Simulation summary

## Co₄La₈Ba in #87
r2SCAN meta-GGA results
interband contribution to ε2 at 0.5 eV: 79
interband contribution to ε2 at 0.75 eV: 56
interband contribution to ε2 at 1 eV: 42
interband contribution to ε2 at 1.25 eV: 30
interband contribution to ε2 at 1.5 eV: 24
interband contribution to ε2 at 2 eV: 19

## CuRh₄Mg₅ in #123
r2SCAN meta-GGA results
interband contribution to ε2 at 0.5 eV: 54
interband contribution to ε2 at 0.75 eV: 38
interband contribution to ε2 at 1 eV: 28
interband contribution to ε2 at 1.25 eV: 19
interband contribution to ε2 at 1.5 eV: 18
interband contribution to ε2 at 2 eV: 14

## NbZrSi in #62
r2SCAN meta-GGA results
interband contribution to ε2 at 0.5 eV: 56
interband contribution to ε2 at 0.75 eV: 47
interband contribution to ε2 at 1 eV: 38
interband contribution to ε2 at 1.25 eV: 30
interband contribution to ε2 at 1.5 eV: 27
interband contribution to ε2 at 2 eV: 22

## Al₂Ag₄Mg₃ in #12
r2SCAN meta-GGA results
interband contribution to ε2 at 3 eV: 8.3
interband contribution to ε2 at 5 eV: 2.0